{"formula": "ferroelectric orthorhombic HfO2", "case": "vacancy-vacancy pair (VO–VO), charge -1, spin 1/2, on the O site with 4 Hf at a mean 2.18 Å and the O site with 4 Hf at a mean 2.18 Å, about C1 symmetry, nucleus: Hf with 6 O at 2.03 to 2.20 Å, 3.32 Å from the atom with the most spin", "xc": "DD-PBE0 on HSE06 geometries", "remark": "hardly checked against measurements for such a metal; this charge is never the stable one; the electron may be partly the host's own; the orbital term is left out, and may be large; the isotropic part lacks core polarization", "isotropic ¹⁷⁷Hf hyperfine coupling a [MHz]": 17.2, "axial ¹⁷⁷Hf hyperfine coupling b (A∥ = a + 2b) [MHz]": 2.00}
{"formula": "HfZrO4", "sg": "Pc", "case": "Ge on Hf's site, polar orthorhombic phase, Hf and Zr in alternate (001) planes, charge +1, spin 1/2, about C1 symmetry, nucleus: Hf with 7 O at 2.01 to 2.60 Å, 2.6 Å from the atom with the most spin", "xc": "PBEsol on HSE06 geometries", "remark": "the isotropic part lacks core polarization", "isotropic ¹⁷⁷Hf hyperfine coupling a [MHz]": -6.25, "axial ¹⁷⁷Hf hyperfine coupling b (A∥ = a + 2b) [MHz]": 0.31}
{"formula": "HfSiO4", "sg": "I41/amd", "case": "vacancy of O, charge -1, spin 1/2, about Cs symmetry, nucleus: Hf with 7 O at 2.11 to 2.26 Å, 3.36 Å from the atom with the most spin", "xc": "DD-PBE0 on HSE06 geometries", "remark": "hardly checked against measurements for such a metal; this charge is never the stable one; the orbital term is left out, and may be large; the isotropic part lacks core polarization", "isotropic ¹⁷⁷Hf hyperfine coupling a [MHz]": 70.2, "axial ¹⁷⁷Hf hyperfine coupling b (A∥ = a + 2b) [MHz]": 8.68}